Calculated properties

Compound & Symmetry & Theory & Density of states at the Fermi level [per eV per atom] \\
\hline
SrLa3In2 & Pmm2 & r2SCAN & 0.46 \\
AgPaSbN & P4/nmm, tetragonal & r2SCAN & 0.091 \\